| compound | symmetry | case | theory | remark | result |
|---|---|---|---|---|---|
| Hf2Zr2C3O | #166 | point defect N_{O}, substituted fraction x = 1/4 | r²SCAN | - | ΔE_sub 1.48 eV |
| TaMoTe4 | - | point defect Sb_{Te} (site 2 of 4) in a sheet, substituted fraction x = 1/24 | PBEsol | - | ΔE_sub 0.97 eV |
| BaZn2Al | #166 | (11-20) slab, 6.6 Å slab | HSE06 | - | average DOS within approximately ±0.2 eV of the Fermi level 0.375 states/eV per atom |
| ordered SnS1.5Te0.5 | #156 | point defect Bi_{Te}, substituted fraction x = 1/4 | TM | doubtful: it includes the strain energy of another functional's geometry | ΔE_sub 0.25 eV |